DFT results

compound & space group & method & work function [eV] \\
\hline
RhFe12 (13-41) & R-3, rhombohedral & r2SCAN & 4.82 \\